DFT results

The (100) surface plane of PbPd₅Sb (P4/mmm, No. 123) was studied in DFT-r2SCAN, where its work function Φ equals 4.19 eV.